Simulation summary

Within PBEsol, LiMg in P-3m1, No. 164 (periodic 2/2 multilayer) (remark: doubtful) is found to have a mean distance to the nearest neighbour of 3.075 Å and a mean distance from Li to its 12 nearest neighbours of 3.097 Å.